Computed values

Task: estimate the r2SCAN+SOC result for Al substituting for Si in Ag2CuSiS4 [I-4] (1 in 4) (remark: doubtful: it includes the strain energy of another functional's geometry).
Answer: substitution energy -0.32 eV

Q: What does HSE give for an Ag dopant on a W site in hP12-WB$_{2}$ (1 of 16 replaced)?
A: The substitution energy is 3.88 eV.

Q: What does r²SCAN give for a N dopant on a Se site (next to 1 Ag, 2 Sc and 1 Zr) in orthorhombic ScAgZrSe$_{4}$ [Imma] (1 of 32 replaced)?
A: The substitution energy is 1.54 eV.

Q: What does r²SCAN give for S substituting for Sb (site 2 of 4) in CdGa4Sb4Se [Cm] (1 in 12)?
A: The substitution energy is 0.20 eV.

Task: estimate the HSE result for a Bi dopant on a Sb site (5-fold site) in orthorhombic La$_{2}$Pd$_{4}$AgSb$_{3}$ [C222] (1 of 9 replaced).
Answer: substitution energy 0.73 eV

Task: estimate the PET-OMat-S (machine-learned potential) result for a Cd dopant on a Fe site in B2 CoFe [Pm$\bar{3}$m] (1 of 16 replaced).
Answer: substitution energy 1.11 eV

Task: estimate the HSE result for Hg substituting for Al in YCu2Al3 [P6/mmm] (1 in 18).
Answer: substitution energy 0.36 eV

Q: What does GGA-PBEsol give for Cl substituting for S in WMoSSe3 [Pmm2] (1 in 8) (remark: doubtful: it includes the strain energy of another functional's geometry)?
A: The substitution energy is 1.46 eV.

Q: What does r2SCAN+rVV10 give for a Sb dopant on a Sn site (next to 5 S and 1 Te) in monoclinic Sn$_{4}$S$_{6}$SeTe [Cm] (1 of 8 replaced) (remark: doubtful: it includes the strain energy of another functional's geometry)?
A: The substitution energy is 0.99 eV.

Q: What does vdW-DF-C09 give for S substituting for O (3-fold site) in AgPd2AuO4 [P2/m] (1 in 12) (remark: doubtful: it includes the strain energy of another functional's geometry)?
A: The substitution energy is 0.65 eV.

Task: estimate the vdW-DF-cx result for a Ga dopant on a Sn site in monoclinic K$_{2}$SnHfSe$_{4}$ [P2/m] (1 of 4 replaced) (remark: doubtful: it includes the strain energy of another functional's geometry).
Answer: substitution energy 0.31 eV

Q: What does HSE give for a Cu dopant on a Zn site (site 2 of 3) in modified spinel Zn$_{2}$SiO$_{4}$ (1 of 8 replaced)?
A: The substitution energy is 1.85 eV.